When NaAsF4 in No. 166 is calculated with LDA, the elastic stiffness c13 is 48.24 GPa, the elastic stiffness c33 is 91.36 GPa, the elastic stiffness c44 is 35.23 GPa, the Poisson's ratio νH in the Hill approximation is 0.331, the polycrystalline longitudinal sound velocity is 5.278 km s⁻¹ and the transverse sound velocity vt of the polycrystalline aggregate is 2.652 km s⁻¹.
We ran PBEsol on BiInS3 in No. 161 and found that its elastic stiffness c13 is 42.86 GPa, its elastic stiffness c33 is 72.94 GPa, its elastic stiffness c44 is 16.28 GPa, its Poisson's ratio νH in the Hill approximation is 0.379, its polycrystalline longitudinal sound velocity is 3.778 km s⁻¹ and its transverse sound velocity vt of the polycrystalline aggregate is 1.667 km s⁻¹.
We ran LDA on ordered Mg0.5Hg0.5S in No. 160 and found that its elastic stiffness c13 is 42.42 GPa, its elastic stiffness c33 is 88.77 GPa and its elastic stiffness c44 is 14.22 GPa.
When CaPbF4 in No. 123 is calculated with PBE, the elastic stiffness c13 is 47.75 GPa, the elastic stiffness c33 is 134.0 GPa, the elastic stiffness c44 is 22.56 GPa, the Poisson's ratio νH in the Hill approximation is 0.325, the polycrystalline longitudinal sound velocity is 4.422 km s⁻¹ and the transverse sound velocity vt of the polycrystalline aggregate is 2.251 km s⁻¹.
We ran rev-vdW-DF2 on ordered Sn0.5Si0.5C in No. 187 and found that its elastic stiffness c13 is 7.65 GPa, its elastic stiffness c33 is 25.91 GPa, its elastic stiffness c44 is 6.06 GPa and its Poisson's ratio νH in the Hill approximation is 0.296.
When ordered AlP0.75As0.25 in No. 160 is calculated with BLYP, the elastic stiffness c13 is 30.58 GPa, the elastic stiffness c33 is 149.2 GPa, the elastic stiffness c44 is 41.93 GPa, the Poisson's ratio νH in the Hill approximation is 0.226, the empirical Vickers hardness estimate is 7.091 GPa and the polycrystalline longitudinal sound velocity is 7.237 km s⁻¹.
When Ga2AlSb3 in No. 119 is calculated with r2SCAN+D3(BJ), the elastic stiffness c13 is 41.26 GPa, the elastic stiffness c33 is 88.76 GPa, the elastic stiffness c44 is 43.47 GPa, the Poisson's ratio νH in the Hill approximation is 0.249, the empirical Vickers hardness estimate is 5.226 GPa and the polycrystalline longitudinal sound velocity is 4.477 km s⁻¹.
We ran PBEsol on SrSi2 in P-3m1 and found that its elastic stiffness c13 is 33.86 GPa, its elastic stiffness c33 is 68.81 GPa, its elastic stiffness c44 is 46.40 GPa, its Poisson's ratio νH in the Hill approximation is 0.253, its polycrystalline longitudinal sound velocity is 5.513 km s⁻¹ and its transverse sound velocity vt of the polycrystalline aggregate is 3.171 km s⁻¹.
When delta-tungsten mononitride is calculated with PBEsol, the elastic stiffness c13 is 281.7 GPa, the elastic stiffness c33 is 748.2 GPa and the elastic stiffness c44 is 128.1 GPa.
We ran PBEsol on RuNiAl2 in No. 123 and found that its elastic stiffness c13 is 125.8 GPa, its elastic stiffness c33 is 336.1 GPa and its elastic stiffness c44 is 116.1 GPa.
When AlB2-type yttrium diboride in No. 191 is calculated with r2SCAN, the elastic stiffness c13 is 78.70 GPa, the elastic stiffness c33 is 353.7 GPa, the elastic stiffness c44 is 167.1 GPa, the Poisson's ratio νH in the Hill approximation is 0.141, the polycrystalline longitudinal sound velocity is 8.658 km s⁻¹ and the transverse sound velocity vt of the polycrystalline aggregate is 5.595 km s⁻¹.
We ran PBEsol on ordered PbZr0.5Ti0.5O3 in No. 123 and found that its elastic stiffness c13 is 106.0 GPa, its elastic stiffness c33 is 317.1 GPa and its elastic stiffness c44 is 78.06 GPa.
When L10 PdPt is calculated with BLYP, the elastic stiffness c13 is 144.2 GPa, the elastic stiffness c33 is 187.2 GPa, the elastic stiffness c44 is 44.28 GPa, the Poisson's ratio νH in the Hill approximation is 0.399, the polycrystalline longitudinal sound velocity is 3.697 km s⁻¹ and the transverse sound velocity vt of the polycrystalline aggregate is 1.514 km s⁻¹.
When ordered Sn0.1Si0.9 in No. 82 is calculated with GFN1-xTB (tight binding), the elastic stiffness c13 is 65.10 GPa, the elastic stiffness c33 is 128.8 GPa, the elastic stiffness c44 is 54.00 GPa, the Poisson's ratio νH in the Hill approximation is 0.284, the empirical Vickers hardness estimate is 6.561 GPa and the polycrystalline longitudinal sound velocity is 7.275 km s⁻¹.
When ordered Cd0.5Zn0.5SnO3 in No. 146 is calculated with PBEsol, the elastic stiffness c13 is 92.08 GPa, the elastic stiffness c33 is 179.7 GPa, the elastic stiffness c44 is 27.55 GPa, the Poisson's ratio νH in the Hill approximation is 0.362, the polycrystalline longitudinal sound velocity is 5.470 km s⁻¹ and the transverse sound velocity vt of the polycrystalline aggregate is 2.542 km s⁻¹.
When BaCdC2O6 in No. 166 is calculated with PBEsol, the elastic stiffness c13 is 48.34 GPa, the elastic stiffness c33 is 87.44 GPa, the elastic stiffness c44 is 12.29 GPa, the Poisson's ratio νH in the Hill approximation is 0.363, the polycrystalline longitudinal sound velocity is 4.765 km s⁻¹ and the transverse sound velocity vt of the polycrystalline aggregate is 2.212 km s⁻¹.
When TaWC2 in No. 123 is calculated with PBEsol, the elastic stiffness c13 is 127.6 GPa, the elastic stiffness c33 is 812.0 GPa, the elastic stiffness c44 is 170.0 GPa, the Poisson's ratio νH in the Hill approximation is 0.254, the polycrystalline longitudinal sound velocity is 6.567 km s⁻¹ and the transverse sound velocity vt of the polycrystalline aggregate is 3.772 km s⁻¹.
When TaVCN in No. 156 is calculated with PBEsol, the elastic stiffness c13 is 132.0 GPa, the elastic stiffness c33 is 833.9 GPa and the elastic stiffness c44 is 163.7 GPa.
When MgY2S4 in No. 187 is calculated with PBE, the elastic stiffness c13 is 37.27 GPa, the elastic stiffness c33 is 119.3 GPa, the elastic stiffness c44 is 5.54 GPa, the Poisson's ratio νH in the Hill approximation is 0.428, the polycrystalline longitudinal sound velocity is 4.819 km s⁻¹ and the transverse sound velocity vt of the polycrystalline aggregate is 1.713 km s⁻¹.
When L10 PtZn in No. 123 is calculated with PBE, the elastic stiffness c13 is 148.9 GPa, the elastic stiffness c33 is 211.4 GPa, the elastic stiffness c44 is 76.90 GPa, the Drude plasma energy ħω_p averaged over directions is 7.289 eV, the free-carrier plasma energy in the ab plane is 6.580 eV and the unscreened plasma frequency along c is 8.531 eV.
When TaVC2 in No. 123 (on the lattice of TaNbC2) is calculated with r2SCAN, the elastic stiffness c13 is 102.8 GPa, the elastic stiffness c33 is 424.4 GPa and the elastic stiffness c44 is 170.3 GPa.
When ordered Rb0.5K0.5Br0.5I0.5 in No. 123 is calculated with revPBE+D3, the elastic stiffness c13 is 3.16 GPa, the elastic stiffness c33 is 27.99 GPa, the elastic stiffness c44 is 3.43 GPa, the Poisson's ratio νH in the Hill approximation is 0.276, the polycrystalline longitudinal sound velocity is 2.527 km s⁻¹ and the transverse sound velocity vt of the polycrystalline aggregate is 1.406 km s⁻¹.
We ran PBEsol on AgCu3O2 in No. 166 and found that its elastic stiffness c13 is 84.84 GPa, its elastic stiffness c33 is 109.1 GPa, its elastic stiffness c44 is 6.13 GPa, its Poisson's ratio νH in the Hill approximation is 0.443, its polycrystalline longitudinal sound velocity is 3.942 km s⁻¹ and its transverse sound velocity vt of the polycrystalline aggregate is 1.264 km s⁻¹.
When ordered CdSe0.25Te0.75 in No. 115 (on the lattice of Hg4SeTe3) is calculated with PBEsol, the elastic stiffness c13 is 34.57 GPa, the elastic stiffness c33 is 50.69 GPa, the elastic stiffness c44 is 20.07 GPa, the Poisson's ratio νH in the Hill approximation is 0.340, the polycrystalline longitudinal sound velocity is 3.249 km s⁻¹ and the transverse sound velocity vt of the polycrystalline aggregate is 1.600 km s⁻¹.